{"formula": "hydroxylated α-Al2O3(0001), with 15.3 bridging OH per nm²", "case": "reaction O-H* + BMe3 → O-BMe2* + CH4 (first ligand exchange), 1.37 nm² cell", "xc": "transition-state theory on r2SCAN+rVV10", "remark": "this method missed its lab check on barriers", "log10 of the rate constant of crossing the barrier in s⁻¹ (from the adsorbed state, 300 °C)": -1.7, "log10 of the rate constant of crossing the barrier in s⁻¹ (from the adsorbed state, 400 °C)": 0.1}
{"formula": "Sb on Si's site near the interface of pseudomorphic Si0.75Ge0.25 on Si(001)", "case": "2.1 Å deep in Si0.75Ge0.25, measured from interface 1, 4-fold coordinated by Si", "xc": "HISS", "remark": "one site in one model; shallow levels aren't counted", "stable charge across the gap of Si0.75Ge0.25 [e]": 1}
{"formula": "ZrO2 (polar orthorhombic Pca2₁) doped with Mg on 6.25% of the cation sublattice and charge-balanced by vacancies on 3.12% of O sites", "case": "epitaxial constraint: polar phase (001), biaxial strain +2%, orientation of lowest energy for this phase, 1 SQS, Zr30Mg2O62", "xc": "r2SCAN+rVV10", "effective coordination number of Mg": 5.3, "mean bond length of Mg [Å]": 2.099, "effective coordination number of Zr": 6.4, "mean bond length of Zr [Å]": 2.144, "effective coordination number of O": 3.3, "mean bond length of O [Å]": 2.143}
{"formula": "CH3CHCH2 adsorbed on Al-terminated D023-ZrAl3(110)", "xc": "r2SCAN+rVV10//rev-vdW-DF2", "remark": "the same calculation in rev-vdW-DF2 missed its lab check", "adsorption energy (negative if bound) [eV]": -0.96, "formation energy (against CH4(g) and H2(g)) [eV]": 2.21}